Computed values

* Nb2GaC [R-3m, #166], using the V2GaC cell parameters: PBEsol+SOC density of states within about 0.2 eV of the Fermi level 0.365 states/eV per atom, mean Fermi velocity 5.862 10⁵ m/s
* ordered Zn0.5Cd0.5S0.25Se0.5Te0.25 [Amm2, #38]: OFR2 electron effective mass 0.09 electron masses